We ran PBE0-D3(BJ)/SMD//B3LYP-D4 with 12 explicit outer waters on complex formation in water (SO4²⁻ + [Mo(H2O)6]³⁺ ⇌ [Mo(SO4)(H2O)5]⁺ + H2O) (ligand, in any protonation state: sulfate) (remark: the same calculation in ωB97M-V/SMD missed its lab check; the method's mean absolute error on like measurements is 3.3 log units) and found that its log10 K_assoc at T = 25 °C is 11.8.
We ran PBEsol on HSE06 geometries on the gallium–germanium complex (Ga_Si–Ge_Si) in α-quartz silica (charge +1, spin 1, about C1 symmetry, nucleus: O with 1 Ge at 1.83 Å and 1 Ga at 1.95 Å, with the most spin) (remark: not a gapped ground state in this method) and found that its ¹⁷O Fermi contact term is -8.14 MHz, its ¹⁷O anisotropic hfi parameter (A∥ − a)/2 is -39.3 MHz, its nuclear quadrupole coupling constant of ¹⁷O is -5.32 MHz and its atomic spin population (Voronoi partitioning) is 0.578 electrons.
When TS2 for cleavage of the W–O bond of the WO3 model cluster WO2(OH)-OWO2OH by H3PO4 in water (4 further explicit waters, etchant at 1 mol/L, a path on which the metal first binds the new group; at this point: H transfer) is calculated with B3LYP-D4/C-PCM, the W–O distance to the leaving group is 1.945 Å and the magnitude of the imaginary vibrational frequency is 604 cm^-1.
We ran HSE06 on a Si vacancy near the interface of Al2O3 on Si(001) (4.6 Å into the Si from interface 1, the upper (001) face of Si against Al2O3, at a site bonded to 4 Si) (remark: one site in one model; a metastable level; a nearby site is lower; a lower state of another sort isn't counted; includes a wider rearrangement of the stack; not converged with the cell's size; this method missed its lab check) and found that its (0/-1) charge transition level above the Si VBM is 1.08 eV, its thermodynamic transition level (0/-1), energy below the conduction band minimum of Si is 0.05 eV, its ε(0/-1) − E_VBM, a-Al2O3 is 3.28 eV and its CTL (0/-1) depth below the a-Al2O3 CBM is 2.16 eV.
When the calcium–hydrogen complex (Ca_Zr–H_i) in m-zirconia (charge 0, spin 1/2, about C1 symmetry, nucleus: H with 1 O at 0.98 Å, 1 Ca at 2.21 Å and 1 Zr at 2.45 Å, part of the defect, 3.01 Å from the atom with the most spin) is calculated with PBEsol on HSE06 geometries (remark: this charge is never the stable one), the ¹H isotropic hyperfine coupling constant is -0.71 MHz, the ¹H dipolar hyperfine coupling T (A∥ = a_iso + 2T) is 1.65 MHz and the atomic spin population (Voronoi partitioning) is 0.001 electrons.
When the gas-phase ion-pair formation e⁻ + Zr(NMe2)3(O2CH) → Zr(NMe2)3⁺ + O2CH⁻ + e⁻ is calculated with PBE0-D3(BJ)//ωB97X-D3(BJ) (remark: not checked against measurements), the thermodynamic threshold energy at 0 K is 7.26 eV.
We ran HISS on a Si dangling bond (backed by two C and one N) with added SH near the interface of nitrided SiO2 on 4H-SiC(11-20) (interface 1, 0.7 Å inside the 4H-SiC) (remark: one site in one model; the site was built around H, so may be tight; a lower structure may be missing; its depth differs with its charge; not checked against measurements) and found that its passivation reaction energy (negative if exothermic) exchanging atoms with orthorhombic S8 and H2 molecules (Fermi level at mid-gap of 4H-SiC) is -2.10 eV and its defect passivation reaction energy from H2S evolving 1/2 H2, exothermic negative, EF at midgap of 4H-SiC is -1.60 eV.
When an O atom (bonded to 3 Ga; 3.32 Å from the defect) at an O vacancy with one H 2.3 Å away (charge -1; as H on metal; the missing O was bonded to 3 Ga; the metals nearest to the vacant site are Ga at 1.0 Å, Ga at 1.7 Å, Ga at 3.0 Å, Ga at 3.5 Å and Ga at 3.6 Å) in amorphous Ga2O3 is calculated with LAK on r2SCAN geometries (remark: such values missed their lab check; a learned potential made the glass; metals trap two of the electrons; includes a lasting rearrangement of the glass), the ¹⁷O C_Q is 5.02 MHz.